DFT results

We ran r2SCAN+U on CeNaK₂Cl₆ in No. 14 and found that its local magnetic moment on Ce is 0.99 μ_B. When FeBiCsCl₆ in No. 5 is calculated with r2SCAN+U+rVV10, the computed band gap is 3.06 eV. We ran r²SCAN on In₂ScY in No. 123 and found that its ΔHf is -0.57 eV/atom. When Rh₂MnY in No. 225 is calculated with r²SCAN, the plasma frequency is 4.56 eV, the √⟨v_F²⟩ is 5.43 ×10⁵ m/s, the figure of merit ρ0λ is 13.7 ×10⁻¹⁶ Ω m² and the spin polarization of the current is -35 %. We ran r2SCAN+rVV10 on C₁₄H₁₆Cl₂PtS₂ in No. 2 and found that its electron occupation of the 5d subshell per platinum atom is 8.7, its centre of gravity of the occupied Pt 5d states with respect to the top of the valence band is -1.89 eV, its electron occupation of the 2p subshell per carbon atom is 3.1, its electron occupation of the 1s subshell per hydrogen atom is 0.7, its centre of gravity of the occupied H 1s states with respect to the top of the valence band is -5.90 eV and its electron occupation of the 3p subshell per sulfur atom is 3.9. When Sc4Te5S in C2/m is calculated with r2SCAN+rVV10, the 3d-projected local density of states at the Fermi level per eV per scandium atom is 0.15, the 5s-projected local density of states at the Fermi level per eV per tellurium atom is 0.002, the 5p-projected local density of states at the Fermi level per eV per tellurium atom is 0.25 and the 3p-projected local density of states at the Fermi level per eV per sulfur atom is 0.027. We ran r²SCAN on Ag₂PtLa₈ in No. 12 and found that its distance between the nearest lanthanum and silver atoms is 3.04 angstrom and its distance between the nearest lanthanum and platinum atoms is 3.07 angstrom. When BiNi₂SrSb in No. 11 is calculated with r²SCAN, the resistivity–mean free path product along the worst axis is 46.0 ×10⁻¹⁶ Ω m². We ran r²SCAN on AgPd₅Ca₆ in No. 65 and found that its ΔHf is -0.60 eV/atom. We ran r2SCAN+rVV10 on Na3CdIn3Cl8 in R-3m and found that its Vzz at the In nucleus is -3.09 ×10²¹ V/m², its asymmetry parameter of the electric field gradient at In is 0.40, its magnitude of CQ(In) is 57.6 MHz and its highest ν_NQR(In) is 9.48 MHz. When Cu₄Pd₃Ti₄ in No. 71 is calculated with r²SCAN, the plasma frequency is 3.60 eV, the √⟨v_F²⟩ is 3.30 ×10⁵ m/s, the figure of merit ρ0λ is 13.4 ×10⁻¹⁶ Ω m², the smallest principal plasma frequency is 1.04 eV, the max. plasma freq. is 4.59 eV and the product of resistivity and electron mean free path along the most favourable axis is 8.15 ×10⁻¹⁶ Ω m². When Sn₄In₅Sr₂ in No. 12 is calculated with r²SCAN, the average QTAIM charge of Sr is 1.36 e, the average QTAIM charge of In is -0.07 e and the average QTAIM charge of Sn is -0.59 e. We ran r²SCAN on Ru₄Nb₃Sc in No. 47 and found that its net spin moment is 0.06 Bohr magnetons per atom. We ran r2SCAN+SOC on SnMg₄S₆ in No. 9 and found that its spin splitting ΔEVB is 4 meV, its magnitude of the conduction-band spin splitting is 0.00 meV and its CB spin-splitting coefficient α is 0.07 eV Å. We ran r2SCAN+rVV10 on KNiPS4 in P42/mnm and found that its volume is 25.6 Å3/atom. When SnGaEuH in No. 156 is calculated with r²SCAN, the distance between the nearest gallium and hydrogen atoms is 1.73 angstrom, the distance between the nearest europium and hydrogen atoms is 2.56 angstrom and the distance between the nearest gallium and tin atoms is 2.65 angstrom. When BiK₂Rb₄Sb in No. 187 is calculated with r2SCAN+rVV10, the electron occupation of the 6p subshell per bismuth atom is 4.7, the centre of gravity of the occupied Bi 6p states with respect to the top of the valence band is -0.33 eV, the electron occupation of the 5s subshell per antimony atom is 1.8, the centre of gravity of the occupied Sb 5s states with respect to the top of the valence band is -7.27 eV, the electron occupation of the 5p subshell per antimony atom is 4.7 and the centre of gravity of the occupied Sb 5p states with respect to the top of the valence band is -0.38 eV. We ran r²SCAN on thallium(I) dihydrogen phosphite in No. 33 and found that its distance between the nearest hydrogen and oxygen atoms is 1.01 angstrom, its distance between the nearest hydrogen and phosphorus atoms is 1.40 angstrom, its distance between the nearest phosphorus and oxygen atoms is 1.50 angstrom and its distance between the nearest thallium and oxygen atoms is 2.54 angstrom. We ran r2SCAN+rVV10 on C7H3N2O6Rb in C2/c and found that its energy spacing of the two uppermost valence bands is 0.00 eV. We ran r²SCAN on lithium cadmium borate in No. 2 and found that its me* is 0.49 m0. We ran HSE on Sr2SnS5 in P21212 and found that its computed Eg (direct) is 2.27 eV, its computed electronic band gap Eg with SOC included is 2.27 eV and its computed minimum direct band gap with spin-orbit coupling is 2.27 eV. As measured, Sr2SnS5 (monoclinic) has a band gap of 2.38 eV. We ran r²SCAN on Sc₃As in No. 82 and found that its net spin moment is 0.00 Bohr magnetons per atom. We ran r²SCAN on La2Rh4PdGe3 in P-4m2 and found that its Vzz at the La nucleus is 3.85 ×10²¹ V/m², its asymmetry parameter of the electric field gradient at La is 0.75, its magnitude of CQ(La) is 19.2 MHz, its highest ν_NQR(La) is 3.86 MHz, its Vzz at the Pd nucleus is -0.65 ×10²¹ V/m² and its asymmetry parameter of the electric field gradient at Pd is 0.00. We ran r²SCAN on CrNiN₂ in No. 122 and found that its CIELAB lightness L* is 75, its CIELAB a* is -2, its CIE b* is -2 and its C*ab is 3.